Simulation summary

Calculations on InGa2BSb3P in Cm (+1% biaxial strain in the (010) plane) with r2SCAN+D3(BJ)-ATM yield a strain energy per atom of 1.831 meV/atom and a ⟨σ∥⟩ (tension positive) of 1.118 GPa.
Calculations on MgZnSeS in P1 ((001) biaxial strain, ε = +2.4%) with PET-MAD-S 1.6 (machine-learned potential) yield a strain energy per atom of 7.163 meV/atom and a ⟨σ∥⟩ (tension positive) of 2.165 GPa.